Relaxed structures from a DFT study of these cases:
- an O vacancy with added F near the interface of amorphous SiO2 on monolayer MoS2
- an O vacancy near the interface of amorphous SiO2 on monolayer MoS2

They can include metastable forms and reference structures, such as a clean host or a free molecule. Learned potentials proposed many of the starting structures, and made any amorphous part.

A periodic cell (FH8Mo16O85S32Si41, charge +1), relaxed in r2SCAN+rVV10:
183
Lattice="12.6898 0 0 0 10.9897 0 0 0 22.2049" pbc="T T T"
S 0.716 0.216 1.52
S 3.892 0.221 1.51
S 7.07 0.218 1.517
S 10.241 0.213 1.528
S 2.302 2.971 1.513
S 5.483 2.966 1.509
S 8.657 2.965 1.514
S 11.825 2.969 1.516
S 0.721 5.718 1.523
S 3.891 5.708 1.511
S 7.072 5.708 1.516
S 10.254 5.711 1.534
S 2.31 8.46 1.541
S 5.484 8.462 1.511
S 8.663 8.474 1.524
S 11.817 8.459 1.532
Mo 0.722 2.049 3.072
Mo 3.895 2.054 3.063
Mo 7.068 2.051 3.071
Mo 10.238 2.053 3.074
Mo 2.309 4.799 3.077
Mo 5.479 4.795 3.067
Mo 8.66 4.794 3.075
Mo 11.829 4.799 3.081
Mo 0.717 7.544 3.086
Mo 3.9 7.536 3.069
Mo 7.077 7.544 3.063
Mo 10.237 7.545 3.086
Mo 2.31 10.302 3.076
Mo 5.479 10.298 3.069
Mo 8.648 10.292 3.084
Mo 11.829 10.289 3.088
S 0.729 0.222 4.635
S 3.895 0.234 4.621
S 7.058 0.224 4.634
S 10.236 0.22 4.634
S 2.31 2.964 4.628
S 5.479 2.967 4.625
S 8.65 2.967 4.631
S 11.826 2.97 4.618
S 0.723 5.713 4.642
S 3.899 5.71 4.629
S 7.068 5.712 4.623
S 10.237 5.709 4.639
S 2.315 8.464 4.631
S 5.489 8.453 4.605
S 8.643 8.456 4.634
S 11.823 8.457 4.648
H 4.589 8.939 6.678
H 9.575 0.811 6.97
F 12.149 1.595 7.271
H 11.825 6.467 7.29
O 4.457 9.628 7.341
O 9.575 1.428 7.713
H 10.228 8.143 7.734
O 9.677 8.943 7.726
O 10.857 3.811 7.751
O 7.117 9.553 7.827
O 11.105 6.466 7.931
Si 10.924 2.229 8.046
Si 5.642 9.921 8.383
Si 8.371 8.934 8.662
O 5.48 0.498 8.803
Si 10.829 5.085 8.753
O 8.059 7.454 9.234
O 9.348 5.184 9.384
O 3.215 1.802 9.46
O 11.274 2.096 9.633
O 5.603 3.012 9.567
O 6.62 5.335 9.591
Si 4.833 1.626 9.716
O 5.497 9.018 9.725
O 0.809 0.751 9.83
O 11.983 4.857 9.871
Si 8.054 6.011 9.911
O 8.537 9.884 9.961
Si 1.894 1.828 10.336
O 4.038 4.975 10.276
Si 11.974 0.899 10.43
Si 5.55 4.419 10.367
O 11.049 10.578 10.435
O 1.631 5.848 10.51
O 1.284 3.256 10.664
O 3.653 7.493 10.792
Si 0.544 4.707 10.857
Si 4.555 8.783 10.986
Si 9.502 10.621 10.982
O 9.06 1.193 11.126
Si 3.125 6.018 11.097
O 3.52 10.041 11.129
O 4.857 1.277 11.314
O 8.125 5.951 11.533
O 2.299 1.153 11.991
O 12.322 1.279 12.001
O 5.796 4.317 11.97
Si 3.834 0.314 12.068
O 10.595 5.987 12.075
O 9.316 3.585 12.218
O 5.476 8.744 12.324
Si 8.679 2.108 12.412
O 0.158 4.893 12.431
Si 9.224 5.204 12.443
O 0.932 9.952 12.435
O 7.073 2.204 12.526
O 9.421 9.942 12.457
O 3.134 5.774 12.71
Si 0.841 0.533 12.754
O 12.623 7.537 12.777
Si 11.911 6.103 13.006
Si 6.088 3.294 13.182
Si 0.833 8.677 13.454
O 4.42 10.826 13.479
Si 5.674 9.738 13.598
O 7.096 10.484 13.584
O 9.129 1.224 13.715
O 2.332 8.103 13.69
O 4.73 2.658 13.828
Si 8.71 10.632 13.758
O 8.962 5.43 14.006
Si 2.828 6.595 14.075
O 0.858 0.811 14.316
O 6.844 3.987 14.437
O 11.444 6.03 14.553
O 0.198 9.29 14.819
O 1.62 5.937 14.953
O 4.178 6.678 14.974
O 5.571 8.918 14.956
O 9.234 9.93 15.089
Si 9.938 5.954 15.175
Si 4.136 2.804 15.344
O 2.892 3.802 15.282
Si 0.443 10.736 15.516
O 9.251 7.342 15.627
O 3.644 1.361 15.862
Si 4.845 7.825 15.9
Si 6.811 3.674 16.031
Si 1.848 4.758 16.055
O 11.85 0.309 16.267
Si 9.21 8.823 16.259
O 7.645 2.319 16.383
O 5.244 3.411 16.363
O 10.013 4.912 16.403
O 0.568 3.848 16.486
O 1.697 10.674 16.507
O 3.71 8.606 16.747
O 7.458 4.864 16.922
O 5.966 7.278 16.942
Si 2.742 0.785 17.073
O 10.571 8.921 17.109
O 7.864 9.081 17.145
O 9.661 1.002 17.432
O 2.453 5.389 17.423
Si 8.945 4.794 17.621
Si 11.228 0.779 17.698
O 1.935 1.985 17.785
Si 8.427 1.973 17.779
Si 0.641 2.98 17.881
Si 6.706 8.294 17.995
O 11.985 2.141 18.139
O 3.689 10.97 18.092
Si 3.89 9.36 18.182
O 9.034 3.365 18.367
O 9.284 5.985 18.627
O 0.027 8.392 18.578
Si 11.223 9.026 18.589
O 5.474 9.198 18.591
H 6.884 0.598 18.701
O 11.401 10.629 18.841
O 7.434 1.362 18.891
Si 2.097 5.184 19.018
O 0.954 4.015 19.08
O 2.742 8.764 19.138
O 7.476 7.678 19.265
Si 1.299 8.126 19.57
O 10.162 8.293 19.58
H 3.902 4.006 19.653
O 1.513 6.53 19.654
Si 8.977 7.179 19.675
O 3.424 4.811 19.859
O 0.827 8.774 20.966
O 8.959 6.674 21.198
H 8.177 6.216 21.525
H 1.443 8.771 21.71

A periodic cell (FH8Mo16O85S32Si41, charge +1), relaxed in HSE06+D3(BJ):
183
Lattice="12.6898 0 0 0 10.9897 0 0 0 22.2049" pbc="T T T"
S 1.586 2.6 1.614
S 4.759 2.599 1.619
S 7.925 2.601 1.618
S 11.102 2.599 1.612
S -0.001 5.344 1.62
S 3.173 5.34 1.623
S 6.348 5.342 1.628
S 9.509 5.338 1.639
S 4.761 8.086 1.63
S 7.928 8.094 1.631
S 11.101 8.091 1.621
S -0.001 10.836 1.614
S 3.173 10.837 1.616
S 6.345 10.835 1.622
S 9.514 10.831 1.62
S 1.594 8.083 1.65
Mo 0.001 1.678 3.148
Mo 9.511 1.682 3.145
Mo 3.172 1.681 3.15
Mo 6.345 1.681 3.155
Mo 1.587 4.427 3.158
Mo 4.758 4.426 3.162
Mo 7.928 4.423 3.17
Mo 11.103 4.43 3.157
Mo 3.176 7.164 3.168
Mo 6.353 7.171 3.165
Mo 9.516 7.178 3.163
Mo 12.684 7.173 3.159
Mo 1.587 9.929 3.159
Mo 4.757 9.927 3.159
Mo 7.928 9.921 3.165
Mo 11.108 9.922 3.157
S 1.586 2.592 4.686
S 4.756 2.591 4.694
S 7.93 2.588 4.697
S 11.098 2.595 4.665
S 3.171 5.333 4.702
S 6.344 5.339 4.704
S 9.518 5.344 4.701
S 12.687 5.343 4.696
S 1.583 8.092 4.696
S 4.762 8.085 4.685
S 7.933 8.089 4.703
S 11.106 8.093 4.69
S 0 10.841 4.691
S 3.167 10.848 4.69
S 6.343 10.846 4.69
S 9.52 10.846 4.689
H 4.711 9.006 6.751
H 9.83 0.986 6.87
H 12.002 6.508 7.102
F 12.495 1.81 7.241
O 4.684 9.768 7.339
O 9.872 8.976 7.609
O 9.907 1.529 7.66
O 11.112 3.954 7.718
H 10.447 8.198 7.662
O 11.398 6.585 7.846
O 7.353 9.668 7.782
Si 11.224 2.374 7.988
Si 5.893 10.062 8.346
Si 8.616 9.05 8.601
O 5.748 0.648 8.737
Si 11.114 5.233 8.705
O 8.302 7.607 9.258
O 3.487 1.947 9.41
O 9.649 5.364 9.358
O 5.867 3.155 9.516
O 11.554 2.228 9.578
O 6.93 5.447 9.564
Si 5.103 1.769 9.657
O 5.772 9.185 9.702
O 1.089 0.895 9.784
O 12.277 5.012 9.814
O 8.846 10.05 9.847
Si 8.342 6.152 9.9
O 4.343 5.141 10.233
Si 2.17 1.973 10.288
Si 5.838 4.554 10.328
Si 12.256 1.043 10.382
O 11.331 10.726 10.4
O 1.932 5.984 10.457
O 1.562 3.401 10.614
O 3.932 7.646 10.747
Si 0.834 4.857 10.8
Si 9.773 10.767 10.907
Si 4.828 8.934 10.954
O 9.326 1.335 11.066
Si 3.418 6.169 11.053
O 3.789 10.183 11.096
O 5.135 1.413 11.25
O 8.414 6.066 11.519
O 2.582 1.299 11.933
O 12.612 1.424 11.948
O 6.068 4.441 11.928
Si 4.113 0.462 12.014
O 10.88 6.122 12.045
O 9.615 3.713 12.185
O 5.744 8.894 12.291
Si 8.966 2.242 12.361
O 0.45 5.054 12.37
Si 9.522 5.326 12.42
O 1.216 10.098 12.39
O 9.657 10.069 12.367
O 7.367 2.356 12.497
Si 1.129 0.678 12.696
O 3.424 5.932 12.663
O 0.199 7.695 12.742
Si 12.2 6.25 12.96
Si 6.38 3.442 13.149
Si 1.11 8.827 13.411
O 4.7 10.985 13.425
O 7.367 10.628 13.537
O 9.421 1.341 13.646
Si 5.944 9.895 13.555
O 2.598 8.238 13.651
Si 8.982 10.758 13.681
O 5.037 2.803 13.809
O 9.282 5.539 13.987
Si 3.119 6.742 14.031
O 1.159 0.967 14.252
O 7.133 4.153 14.392
O 11.753 6.162 14.51
O 0.492 9.456 14.771
O 1.934 6.066 14.918
O 4.472 6.84 14.918
O 5.834 9.087 14.916
O 9.516 10.05 15.001
Si 10.255 6.091 15.143
Si 4.456 2.953 15.326
O 3.212 3.944 15.268
Si 0.758 10.899 15.457
O 9.569 7.481 15.574
O 3.982 1.514 15.858
Si 5.139 7.974 15.854
Si 7.125 3.836 15.983
Si 2.163 4.9 16.026
O 12.181 0.487 16.217
Si 9.512 8.967 16.188
O 7.958 2.481 16.32
O 5.565 3.57 16.332
O 10.337 5.081 16.393
O 2.024 10.828 16.426
O 0.891 3.986 16.459
O 4.005 8.727 16.722
O 7.781 5.016 16.876
O 6.275 7.429 16.878
Si 3.056 0.92 17.038
O 10.878 9.094 17.023
O 8.17 9.217 17.078
O 9.98 1.169 17.351
O 2.755 5.539 17.392
Si 11.541 0.945 17.637
Si 9.256 4.936 17.593
Si 8.737 2.118 17.708
O 2.235 2.104 17.754
Si 0.961 3.117 17.85
Si 7.018 8.435 17.938
O 3.984 0.099 18.057
O 12.295 2.298 18.103
Si 4.19 9.482 18.15
O 9.333 3.501 18.32
O 0.343 8.574 18.486
Si 11.534 9.193 18.499
O 5.779 9.323 18.543
H 7.193 0.732 18.608
O 9.579 6.089 18.644
O 7.749 1.484 18.81
O 11.698 10.79 18.771
O 1.283 4.147 19.049
Si 2.392 5.344 18.982
O 3.038 8.89 19.103
O 7.804 7.826 19.2
Si 1.58 8.278 19.513
O 10.473 8.456 19.476
H 4.228 4.232 19.631
O 1.764 6.678 19.599
Si 9.303 7.34 19.628
O 3.72 5.016 19.835
O 1.086 8.928 20.895
O 9.345 6.923 21.174
H 8.856 6.158 21.477
H 1.459 8.637 21.733

A periodic cell (FH8Mo16O85S32Si41, charge +1), relaxed in HSE06+D3(BJ):
183
Lattice="12.6898 0 0 0 10.9897 0 0 0 22.2049" pbc="T T T"
S 0.854 0.127 1.529
S 4.021 0.13 1.527
S 7.193 0.126 1.525
S 10.368 0.122 1.528
S 2.437 2.882 1.528
S 5.61 2.875 1.526
S 8.782 2.874 1.518
S 11.96 2.882 1.522
S 0.853 5.629 1.531
S 4.021 5.619 1.53
S 7.191 5.613 1.53
S 10.376 5.624 1.528
S 5.609 8.37 1.527
S 8.786 8.38 1.524
S 11.949 8.367 1.534
S 2.447 8.37 1.56
Mo 0.855 1.959 3.062
Mo 4.025 1.962 3.062
Mo 7.198 1.958 3.062
Mo 10.369 1.966 3.052
Mo 2.437 4.709 3.071
Mo 5.607 4.703 3.067
Mo 8.786 4.703 3.059
Mo 11.957 4.713 3.065
Mo 4.03 7.445 3.071
Mo 0.846 7.454 3.073
Mo 7.204 7.452 3.054
Mo 10.364 7.456 3.066
Mo 2.441 10.211 3.075
Mo 5.608 10.207 3.065
Mo 8.772 10.198 3.067
Mo 11.962 10.199 3.066
S 0.853 0.133 4.607
S 4.026 0.142 4.601
S 7.19 0.131 4.603
S 10.365 0.129 4.576
S 2.439 2.873 4.602
S 5.612 2.872 4.602
S 8.784 2.875 4.596
S 11.959 2.881 4.587
S 0.847 5.625 4.61
S 4.026 5.617 4.609
S 7.201 5.621 4.596
S 10.362 5.622 4.595
S 2.44 8.371 4.606
S 5.623 8.362 4.585
S 8.773 8.364 4.596
S 11.949 8.369 4.608
H 10.875 0.995 6.44
H 4.809 8.825 6.717
O 11.176 1.202 7.338
H 11.892 6.729 7.281
O 4.526 9.513 7.325
O 10.97 3.953 7.692
H 10.15 8.228 7.654
O 9.594 9.018 7.662
O 11.066 6.629 7.759
O 7.123 9.787 7.935
F 0.606 2.698 7.976
Si 11.495 2.522 8.107
Si 5.596 10.047 8.4
O 5.256 0.624 8.643
Si 10.828 5.295 8.647
Si 8.354 9.034 8.679
O 3.082 2.113 8.868
O 9.333 5.327 9.213
O 7.948 7.54 9.153
Si 1.594 2.266 9.355
O 5.496 3.09 9.448
Si 4.58 1.783 9.502
O 6.621 5.343 9.505
O 0.865 0.882 9.72
O 11.413 2.263 9.679
O 12.003 5.128 9.736
Si 8.014 6.09 9.812
O 5.475 9.286 9.812
O 8.689 9.844 10.034
O 1.261 3.458 10.348
Si 5.535 4.458 10.306
O 4.048 5.07 10.279
O 1.664 6.028 10.435
O 11.143 10.723 10.405
Si 12.098 1.008 10.483
Si 0.564 4.896 10.722
O 3.721 7.589 10.709
Si 4.533 8.91 11.043
Si 9.624 10.672 11.009
O 9.087 1.218 11.111
O 4.383 1.473 11.069
Si 3.151 6.15 11.063
O 3.443 10.078 11.297
O 8.121 6.023 11.422
O 5.86 4.308 11.887
O 12.45 1.419 11.994
O 10.556 5.931 12.006
Si 3.734 0.444 12.13
O 9.15 3.621 12.191
O 0.169 4.976 12.29
O 5.488 8.742 12.339
O 6.982 2.109 12.437
Si 8.6 2.109 12.38
Si 9.144 5.241 12.387
O 0.736 10.026 12.518
O 9.648 10.036 12.498
O 2.348 1.103 12.62
O 3.102 5.912 12.666
O 12.499 7.58 12.768
Si 0.838 0.611 12.9
Si 11.863 6.108 12.932
Si 6.059 3.261 13.098
O 4.747 0.044 13.32
Si 0.681 8.728 13.482
Si 5.773 9.792 13.544
O 7.277 10.333 13.548
O 9.089 1.284 13.701
O 4.66 2.74 13.726
O 2.188 8.163 13.698
Si 8.839 10.658 13.774
O 8.872 5.548 13.932
Si 2.761 6.685 14.05
O 0.45 0.839 14.43
O 6.872 3.874 14.36
O 11.396 5.95 14.469
O 1.59 5.953 14.916
O 4.127 6.791 14.916
O 5.512 9.052 14.934
O 0.057 9.252 14.889
Si 9.894 5.999 15.096
O 9.366 10.027 15.14
Si 4.065 2.811 15.241
O 2.822 3.804 15.233
O 9.325 7.436 15.54
Si 0.276 10.703 15.585
O 3.571 1.366 15.749
Si 4.809 7.924 15.844
Si 6.766 3.636 15.963
Si 1.802 4.769 16.011
O 5.194 3.389 16.254
O 9.913 4.966 16.329
Si 9.243 8.873 16.261
O 7.597 2.314 16.416
O 1.637 10.678 16.438
O 11.758 0.199 16.487
O 0.513 3.888 16.48
O 3.663 8.652 16.717
O 7.368 4.871 16.825
O 5.93 7.365 16.883
Si 2.676 0.801 16.969
O 7.85 9.113 17.072
O 10.513 8.902 17.237
O 2.438 5.394 17.365
Si 8.844 4.864 17.541
O 9.606 1.076 17.583
O 1.885 1.999 17.698
Si 8.361 2.052 17.835
Si 11.16 0.798 17.855
Si 0.612 3 17.861
Si 6.673 8.377 17.934
O 3.634 0.035 18.01
Si 3.853 9.424 18.13
O 11.974 2.157 18.203
O 8.953 3.476 18.352
O 9.158 6.087 18.514
O 5.444 9.288 18.523
O 12.664 8.476 18.708
Si 11.151 9.054 18.713
H 6.771 0.758 18.775
O 7.349 1.498 18.962
Si 2.099 5.212 18.957
O 11.261 10.655 19.016
O 0.975 4.029 19.054
O 2.722 8.829 19.111
O 7.417 7.789 19.238
H 3.951 4.097 19.53
O 1.513 6.563 19.579
Si 8.882 7.203 19.65
Si 1.309 8.161 19.587
O 10.107 8.273 19.687
O 3.437 4.861 19.791
O 8.814 6.582 21.131
O 0.954 8.729 21.051
H 8.036 6.085 21.387
H 1.647 8.701 21.717

A periodic cell (FH8Mo16O85S32Si41, net moment 1 μB), relaxed in HSE06+D3(BJ):
183
Lattice="12.6898 0 0 0 10.9897 0 0 0 22.2049" pbc="T T T"
S 1.532 2.449 1.717
S 4.707 2.453 1.723
S 7.877 2.455 1.725
S 11.051 2.452 1.717
S 3.123 5.195 1.727
S 6.296 5.197 1.731
S 9.461 5.196 1.73
S 12.636 5.194 1.718
S 1.544 7.938 1.749
S 4.707 7.941 1.734
S 7.875 7.947 1.727
S 11.049 7.946 1.715
S 3.12 10.69 1.722
S 6.29 10.693 1.722
S 9.464 10.691 1.714
S 12.639 10.692 1.718
Mo 3.12 1.533 3.254
Mo 6.291 1.535 3.258
Mo 9.465 1.532 3.25
Mo 12.637 1.532 3.254
Mo 1.534 4.279 3.258
Mo 4.707 4.28 3.266
Mo 7.881 4.283 3.27
Mo 11.052 4.284 3.258
Mo 3.124 7.018 3.272
Mo 6.3 7.028 3.267
Mo 9.466 7.033 3.258
Mo 12.632 7.026 3.254
Mo 1.534 9.783 3.263
Mo 4.705 9.781 3.263
Mo 7.881 9.779 3.257
Mo 11.052 9.779 3.253
S 1.531 2.443 4.785
S 4.703 2.445 4.799
S 7.881 2.444 4.797
S 11.05 2.449 4.781
S 3.117 5.185 4.805
S 6.294 5.196 4.806
S 9.468 5.204 4.8
S 12.639 5.197 4.793
S 1.527 7.943 4.799
S 4.711 7.94 4.792
S 7.884 7.949 4.8
S 11.054 7.95 4.78
S 3.116 10.7 4.797
S 6.298 10.699 4.786
S 9.466 10.696 4.79
S 12.632 10.695 4.799
H 4.789 8.877 6.976
H 8.938 2.035 7.153
O 4.764 9.74 7.396
H 12.297 6.893 7.459
O 11.126 4.122 7.613
H 10.467 8.265 7.634
O 9.89 9.042 7.564
F 1.508 3.161 7.759
O 11.414 6.765 7.808
O 7.429 9.834 7.84
Si 11.007 2.521 7.919
O 9.467 2.001 7.954
Si 5.95 10.172 8.397
Si 11.142 5.378 8.627
Si 8.68 9.143 8.613
O 5.739 0.757 8.672
O 3.525 2.158 8.949
Si 1.976 2.491 9.108
O 8.284 7.691 9.2
O 9.672 5.485 9.27
O 1.139 1.118 9.357
O 5.902 3.225 9.443
Si 5.011 1.897 9.529
O 11.572 2.367 9.457
O 6.961 5.515 9.503
O 12.327 5.197 9.702
Si 8.36 6.239 9.843
O 5.867 9.367 9.79
O 9.026 10.032 9.908
Si 12.421 1.199 10.18
O 4.393 5.204 10.209
O 11.497 10.864 10.226
O 1.63 3.541 10.293
Si 5.884 4.602 10.272
O 1.989 6.128 10.365
Si 0.913 4.952 10.64
O 4.027 7.724 10.632
Si 10 10.832 10.871
O 9.437 1.358 11.044
Si 3.472 6.272 10.979
Si 4.875 9.018 10.991
O 4.895 1.581 11.108
O 3.824 10.222 11.22
O 8.449 6.149 11.46
O 0.146 1.54 11.714
O 6.181 4.468 11.861
O 10.913 6.082 11.975
Si 4.114 0.569 12.085
O 9.545 3.748 12.149
O 0.528 5.073 12.224
Si 8.978 2.241 12.314
O 5.795 8.826 12.312
O 7.363 2.278 12.407
Si 9.522 5.362 12.365
O 1.105 10.145 12.36
O 10.023 10.165 12.359
O 2.709 1.229 12.511
O 3.451 6.053 12.59
Si 1.172 0.75 12.675
O 0.204 7.691 12.679
Si 12.253 6.223 12.858
Si 6.429 3.421 13.053
O 5.071 0.13 13.314
Si 1.054 8.875 13.355
O 7.636 10.437 13.417
Si 6.128 9.9 13.483
O 9.455 1.388 13.625
O 2.563 8.322 13.617
Si 9.204 10.763 13.637
O 5.051 2.882 13.713
O 9.293 5.619 13.931
Si 3.13 6.842 13.963
O 0.722 0.998 14.198
O 7.235 4.07 14.305
O 11.813 6.085 14.414
O 0.41 9.423 14.748
O 1.968 6.115 14.849
O 4.5 6.934 14.83
O 5.93 9.171 14.895
O 9.721 10.119 15.006
Si 10.323 6.115 15.061
Si 4.469 2.994 15.223
O 3.21 3.967 15.212
Si 0.629 10.898 15.391
O 9.718 7.542 15.496
O 4.014 1.549 15.752
Si 5.184 8.049 15.773
Si 7.159 3.832 15.903
Si 2.173 4.943 15.949
O 5.588 3.612 16.227
Si 9.618 9.002 16.159
O 2.017 10.883 16.206
O 7.969 2.488 16.336
O 10.364 5.121 16.331
O 12.15 0.392 16.351
O 0.886 4.053 16.405
O 4.026 8.773 16.637
O 7.799 5.045 16.769
O 6.291 7.482 16.829
Si 3.032 0.945 16.876
O 8.226 9.238 16.98
O 10.901 9.08 17.12
O 2.777 5.582 17.314
O 9.974 1.212 17.455
Si 9.261 5.005 17.51
O 2.218 2.121 17.617
Si 11.536 0.96 17.72
Si 8.738 2.19 17.74
Si 0.97 3.15 17.773
O 3.926 0.136 17.942
Si 7.047 8.514 17.85
O 12.312 2.333 18.096
Si 4.207 9.538 18.054
O 9.336 3.597 18.294
O 5.81 9.432 18.429
O 9.549 6.195 18.533
O 0.371 8.644 18.592
Si 11.546 9.224 18.591
H 7.158 0.87 18.661
O 7.732 1.61 18.861
Si 2.441 5.365 18.9
O 11.662 10.824 18.886
O 1.339 4.163 18.98
O 3.096 8.914 19.043
O 7.806 7.943 19.154
H 4.331 4.296 19.43
Si 1.664 8.297 19.526
O 1.826 6.691 19.555
Si 9.277 7.384 19.594
O 10.498 8.455 19.568
O 3.788 5.026 19.726
O 1.283 8.897 20.968
O 9.234 6.865 21.116
H 8.543 6.257 21.377
H 1.619 8.493 21.773

A periodic cell (FH8Mo16O85S32Si41, charge -1), relaxed in HSE06+D3(BJ):
183
Lattice="12.6898 0 0 0 10.9897 0 0 0 22.2049" pbc="T T T"
S 10.928 2.633 1.731
S 2.994 5.384 1.75
S 12.506 5.385 1.746
S 7.759 8.139 1.742
S 10.929 8.153 1.742
S 2.995 10.889 1.749
S 6.17 10.886 1.745
S 1.397 2.64 1.755
S 4.58 2.644 1.751
S 7.767 2.643 1.757
S 6.175 5.384 1.75
S 9.343 5.381 1.757
S 1.421 8.145 1.768
S 4.585 8.136 1.752
S 9.347 10.898 1.759
S 12.509 10.897 1.757
Mo 2.994 1.723 3.285
Mo 6.17 1.727 3.281
Mo 9.363 1.74 3.297
Mo 12.489 1.734 3.302
Mo 10.927 4.45 3.275
Mo 1.407 4.475 3.285
Mo 4.583 4.475 3.288
Mo 7.759 4.474 3.294
Mo 2.998 7.212 3.288
Mo 6.181 7.217 3.28
Mo 9.347 7.228 3.277
Mo 12.512 7.229 3.27
Mo 1.413 9.985 3.29
Mo 4.583 9.975 3.284
Mo 7.754 9.967 3.28
Mo 10.932 9.976 3.294
S 1.401 2.641 4.822
S 4.582 2.641 4.823
S 7.75 2.646 4.832
S 2.993 5.383 4.825
S 6.172 5.391 4.825
S 9.348 5.393 4.824
S 12.51 5.397 4.813
S 1.405 8.14 4.82
S 4.589 8.127 4.802
S 7.763 8.134 4.819
S 10.936 8.136 4.804
S 2.998 10.89 4.828
S 6.178 10.891 4.808
S 9.339 10.886 4.83
S 10.94 2.629 4.863
S 12.506 10.899 4.852
H 4.763 9.002 6.895
H 11.933 6.513 7.001
H 9.195 1.286 7.205
O 4.798 9.82 7.398
O 11.111 3.993 7.574
O 9.966 8.989 7.619
Si 11.118 2.317 7.67
H 10.524 8.195 7.671
F 1.641 3.074 7.756
O 11.385 6.611 7.786
O 9.531 1.872 7.885
O 7.477 9.749 7.855
Si 6.005 10.116 8.415
Si 11.132 5.21 8.601
Si 8.735 9.076 8.639
O 5.869 0.684 8.808
O 3.611 2.061 8.988
Si 2.053 2.388 9.11
O 8.374 7.624 9.239
O 11.685 2.237 9.286
O 9.692 5.357 9.327
O 1.251 0.997 9.36
O 5.949 3.192 9.473
O 6.979 5.5 9.53
Si 5.091 1.845 9.584
O 12.318 5.062 9.699
O 5.868 9.208 9.744
Si 8.408 6.163 9.866
O 9.036 9.998 9.925
Si 12.475 1.111 10.086
O 4.418 5.183 10.207
O 11.545 10.772 10.199
O 1.681 3.447 10.286
Si 5.906 4.577 10.284
O 1.984 6.036 10.355
Si 0.917 4.841 10.611
O 3.96 7.695 10.681
Si 10.058 10.787 10.848
O 9.515 1.32 11.038
Si 3.455 6.212 10.976
Si 4.882 8.956 10.97
O 4.956 1.578 11.175
O 3.892 10.212 11.179
O 8.478 6.081 11.491
O 0.173 1.458 11.645
O 6.185 4.439 11.88
O 10.951 6.061 11.984
Si 4.154 0.531 12.092
O 9.627 3.699 12.165
O 0.546 4.977 12.208
Si 9.043 2.199 12.3
O 5.813 8.772 12.288
O 1.162 10.074 12.335
O 10.072 10.121 12.344
O 7.425 2.26 12.385
Si 9.577 5.31 12.372
O 2.736 1.169 12.509
Si 1.192 0.689 12.619
O 3.447 5.975 12.589
O 0.285 7.61 12.672
Si 12.308 6.152 12.843
Si 6.476 3.38 13.047
O 5.088 0.058 13.331
Si 1.11 8.814 13.338
O 7.666 10.385 13.382
Si 6.162 9.837 13.46
O 9.483 1.335 13.62
O 2.619 8.268 13.629
Si 9.236 10.71 13.609
O 5.117 2.822 13.736
O 9.359 5.547 13.946
Si 3.169 6.778 13.959
O 0.719 0.941 14.141
O 7.285 4.034 14.299
O 11.879 6.024 14.408
O 0.452 9.369 14.724
O 4.555 6.859 14.807
O 2.021 6.063 14.872
O 5.995 9.092 14.871
O 9.74 10.061 14.983
Si 10.394 6.058 15.061
Si 4.539 2.95 15.242
O 3.276 3.918 15.238
Si 0.668 10.854 15.343
O 9.779 7.484 15.489
Si 5.238 7.977 15.746
O 4.092 1.507 15.782
Si 7.226 3.791 15.893
Si 2.231 4.891 15.966
Si 9.66 8.948 16.138
O 2.071 10.852 16.136
O 5.659 3.575 16.239
O 12.208 0.349 16.328
O 8.035 2.443 16.315
O 10.444 5.082 16.349
O 0.943 3.995 16.41
O 4.077 8.706 16.604
O 7.877 4.997 16.763
O 6.338 7.411 16.811
Si 3.076 0.884 16.861
O 8.268 9.173 16.965
O 10.947 9.049 17.09
O 2.822 5.524 17.341
O 10.023 1.142 17.439
Si 9.331 4.949 17.516
O 2.254 2.046 17.617
Si 11.588 0.901 17.7
Si 8.795 2.131 17.721
Si 1.016 3.086 17.773
Si 7.091 8.444 17.833
O 3.942 0.049 17.931
Si 4.244 9.455 18.03
O 12.35 2.28 18.083
O 9.402 3.531 18.282
O 5.849 9.359 18.406
H 7.225 0.799 18.644
O 9.603 6.121 18.564
O 0.415 8.57 18.552
Si 11.598 9.168 18.561
O 7.779 1.556 18.834
Si 2.473 5.303 18.924
O 11.73 10.766 18.863
O 1.385 4.088 18.988
O 3.139 8.813 19.01
O 7.851 7.874 19.135
Si 1.696 8.232 19.512
O 10.54 8.41 19.531
H 4.311 4.188 19.557
O 1.839 6.625 19.568
Si 9.324 7.334 19.596
O 3.812 4.976 19.765
O 1.312 8.884 20.923
O 9.303 6.875 21.13
H 8.67 6.241 21.463
H 1.574 8.515 21.773
